When silicon incorporated on the germanium sublattice (Si_Ge) in ThRu2Ge2 in I4/mmm, No. 139 (1 in 10) is calculated with r2SCAN, the cell parameter a is 4.278 Å, the lattice constant c is 9.905 Å, the average of the 5 shortest interatomic distances from the doping site is 2.419 Å and the relative variation of the volume per atom is -0.546 %.
When phosphorus incorporated on the selenium sublattice (P_Se) (site 2 of 2) in Cd5Se2Te3 in R3m, No. 160 (25% P) is calculated with PBE, the cell parameter a is 4.519 Å, the lattice constant c is 56.27 Å, the average of the 4 shortest interatomic distances from the doping site is 2.636 Å and the relative variation of the volume per atom is -1.268 %.
When TiMo3N4 in P-6m2, No. 187 is calculated with PBEsol, the cell parameter a is 2.828 Å and the lattice constant c is 11.23 Å.
When fcc Ni is calculated with PBEsol, the cell parameter a is 3.462 Å, the ρ is 9.398 g cm⁻³, the avg. NN distance r_NN is 2.448 Å and the average distance between Ni and its 12 nearest neighbours is 2.448 Å. Experiment gives Ni (Fm-3m) a = 3.52 Å and a density of 8.902 g/cm³ (99.95% pure).
We ran PBEsol on antimony incorporated on the selenium sublattice (Sb_Se) (site 1 of 3) in La3CuGeSe7 in P63, No. 173 (1 in 14) and found that its cell parameter a is 10.71 Å, its lattice constant c is 6.131 Å, its average distance from the dopant site to its nearest neighbor is 2.503 Å and its relative variation of the volume per atom is 2.240 %.
When cobalt incorporated on the palladium sublattice (Co_Pd) (site 1 of 2) in Pd3Li3Al2 in Pmm2, No. 25 (1 in 12) is calculated with PBE, the cell parameter a is 4.270 Å, the lattice parameter b is 5.594 Å, the lattice constant c is 4.764 Å, the average of the 12 shortest interatomic distances from the doping site is 2.673 Å and the relative variation of the volume per atom is -1.016 %.
When TaSn2S3Se3 in Cm, No. 8 is calculated with PBE+D3(BJ), the cell parameter a is 13.40 Å, the lattice parameter b is 3.613 Å, the lattice constant c is 8.861 Å, the ρ is 5.944 g cm⁻³, the avg. NN distance r_NN is 2.566 Å and the cell angle beta (conventional cell) is 101.9 degrees.
When HgZnSe2 in P3m1, No. 156 is calculated with r2SCAN, the cell parameter a is 4.165 Å, the lattice constant c is 6.930 Å, the ρ is 6.761 g cm⁻³, the avg. NN distance r_NN is 2.514 Å and the shortest interatomic contact is 2.450 Å.